Simulation summary

Formula & Case & Functional & Remark & C_Q (e²qQ/h) of ¹⁷O [MHz] & EFG asymmetry parameter η \\
\hline
InGaZnO₄ in the amorphous phase & O atom (bonded to 2 In and 2 Zn at 1.99 to 2.22 Å), no defects, quench #4 & r2SCAN meta-GGA & such values missed their lab check; a learned potential made the glass & 1.88 & 0.76 \\